First-principles data

* Ga3BP4 [R3m, No. 160], pressure: 20 GPa: DFT-r2SCAN volume 15.6 Å³ per atom
* SrAgI3Br3 [P1]: DFT-PBEsol transverse elastic wave velocity in the polycrystal 1.012 km s⁻¹, Debye temperature ΘD from the average sound velocity 98.68 K